{"compound": "ordered YTa0.5Nb0.5O4", "space_group": "C2", "method": "r²SCAN", "longitudinal speed of sound in a polycrystal [km/s]": 6.260, "transverse speed of sound in a polycrystal [km/s]": 3.334, "elastic Debye temperature [K]": 480.5}
{"compound": "Mg3InGe8", "space_group": "R-3m", "method": "HISS", "calculated band gap [eV]": 0.00}
{"compound": "Ba3PtO4", "space_group": "I4/mmm", "method": "LDA", "remark": "without LO-TO splitting", "highest zone-center phonon frequency [cm-1]": 651}
{"compound": "MoSi4C5", "space_group": "P3m1", "method": "GGA-PBEsol", "calculated band gap [eV]": 0.00}